Task: estimate the r2SCAN+rVV10 result for wurtzite GaN with Li on 4.17% of the cation sites and Si on 8.33% of the cation sites (stress-free, one quasi-random Ga42Si4Li2N48 cell, single domain) (remark: this method missed its lab check).
Answer: d33 2.7 pm/V, d31 -1.4 pm/V, d15 -3.1 pm/V and effective piezoelectric coefficient d33,f of a clamped film along c 2.03 pm/V